DFT results

* C₃₄H₃₀N₄O₂ (No. 2): r2SCAN+rVV10 mh* at 11° from [11̄1̄] 3.1 m0, mh* at 14° from [111̄] 5.5 m0, mh* at 25° from [101] 16 m0
* Hf₂Rh₂SbAs (No. 6): r²SCAN b-axis hole mass mh,b 0.42 m0, hole effective mass mh* at 12° from the (100) normal 0.45 m0, effective mass of holes at 12° to the c-axis 0.51 m0
* C₁₃H₁₂ClN₃O₃ (No. 9): r2SCAN+rVV10 b-axis hole mass mh,b 1.3 m0
* Sr₂CoWO₆ (strontium cobalt tungstate) (No. 12): r2SCAN+U hole eff. mass (27° from ab-plane normal) 3.1 m0, b-axis hole mass mh,b 4.1 m0, mh* at 7° from [101̄] 22 m0